First-principles data

HSE06 on r2SCAN+rVV10 geometries gives non-polar orthorhombic HfO<sub>2</sub> (space group Pbcn) doped with 3.12 cat.% Cd and charge-balanced by oxygen vacancies on 1.56% of oxygen sites (relaxed lattice parameters and positions (zero stress), one Hf<sub>31</sub>CdO<sub>63</sub> SQS, no configurational averaging) (remark: not checked against measurements) a theoretical VBM–CBM gap (counting any defect levels) of 4.63 eV.